DFT results

Crystal; Case; Functional; Mean length of its Mo-S bonds to the surface (before the kick) [Å]; Length of its Mo-Cl bond to the surface (before the kick) [Å]; Bader charge of the kicked Mo (before the kick) [e]; Mean Bader charge of the Cl bonded to it (before the kick) [e]; Mean Bader charge of the S bonded to it (before the kick) [e]
monolayer MoS2 with an areal density of 1.4 nm⁻² of Cl substituted on the S sublattice; recoil ejection of Mo from the surface, surface-normal outward recoil, Mo with 5 Mo-S / 1 Mo-Cl bonds to the surface, 1.77 Å below the topmost atom, lateral cell 1.40 nm², 0 K; r2SCAN; 2.40; 2.51; 1.11; -0.50; -0.56